{"compound": "anatase titanium dioxide", "system": "manganese at the titanium position (Mn_Ti), spin-3/2 center with net charge 0 and nearly D2d geometry", "method": "DD-PBE0 on HSE06 geometries", "total manganese spin population [electrons]": 2.83, "total oxygen spin population [electrons]": 0.10, "total titanium spin population [electrons]": 0.06}